DFT results

r2SCAN run on Cs2NaYBr6 (I4/m), (114) surface finished: surface energy = 0.21 J/m²
r2SCAN run on (2-1-13)-oriented ordered Mg6.5Zn6.5InTe7Se7 surface (R3, No. 146) finished: surface energy = 0.53 J/m²
r2SCAN run on BiB2AsO6 (P1), (011) surface finished: surface energy = 0.59 J/m²
r2SCAN run on SrYMgTaO6 (P-1), (1-10) surface finished: surface energy = 1.40 J/m²
r2SCAN run on (001)-oriented BeCaC surface (P4/nmm, No. 129) finished: surface energy = 0.32 J/m²
r²SCAN+rVV10 run on (331)-oriented cubic pyrochlore Ta2Ca2O7 surface (remark: may be polar) finished: surface energy = 1.77 J/m²
r2SCAN run on (011)-oriented Sc5CuO8 surface (C2, No. 5) finished: surface energy = 1.18 J/m²
r2SCAN run on (001)-oriented BeIr4Fe2Mg surface (I4_1/amd, No. 141) finished: surface energy = 2.62 J/m²
r2SCAN run on (21-30)-oriented Ga2RuLa6 surface (P-62m, No. 189) finished: surface energy = 0.83 J/m²
r²SCAN+rVV10 run on Cu3As (P63cm), (10-12) surface finished: surface energy = 0.90 J/m²
r2SCAN run on (01-15)-oriented Hf3CN surface (R3m, No. 160) finished: surface energy = 1.82 J/m²
r2SCAN run on (010)-oriented ZnNb2N surface (Cmcm, No. 63) finished: surface energy = 1.87 J/m²
r2SCAN run on (2-1-13)-oriented Ta9Na8N18 surface (P-31m, No. 162) finished: surface energy = 0.80 J/m²
r2SCAN run on (112)-oriented WCaSr2O6 surface (P2_1/c, No. 14) finished: surface energy = 1.17 J/m²
r2SCAN run on (210)-oriented PtZrGe surface (Pnma, No. 62) finished: surface energy = 1.55 J/m²
r2SCAN run on (011)-oriented In4Pt2Zr5 surface (Pbam, No. 55) finished: surface energy = 1.59 J/m²
r2SCAN run on (210)-oriented Ni2B surface (Cmce, No. 64), spin-unpolarized finished: surface energy = 2.36 J/m²
r2SCAN run on (10-12)-oriented Cu2Mg2SrBa2P4 surface (P-3m1, No. 164) (remark: may be polar) finished: surface energy = 0.75 J/m²
r²SCAN+rVV10 run on (311)-oriented rock salt SnSe surface (Fm-3m, No. 225) finished: surface energy = 0.35 J/m²
r²SCAN+rVV10 run on (101)-oriented BeSr2Sb2 surface (Pmmn, No. 59) finished: surface energy = 0.61 J/m²
r²SCAN+rVV10 run on (0001)-oriented CuBiSe2 surface (P3m1, No. 156) finished: surface energy = 0.23 J/m²
r2SCAN run on SrBeF4 (I41/amd), (100) surface finished: surface energy = 0.41 J/m²
r2SCAN run on Y4Hf5N10 (C2/m), (10-2) surface finished: surface energy = 1.43 J/m²
r2SCAN run on (102)-oriented ordered HfPtCuIn0.5Al0.5 surface (P-4m2, No. 115) finished: surface energy = 1.80 J/m²